Computed values

With rev-vdW-DF2, we obtain for Rb2Rh3Te6 in C2/m a density of 6.01 g/cm³, an energy above competing phases of 40 meV/atom and a states at Fermi level of 0.40 per eV per atom.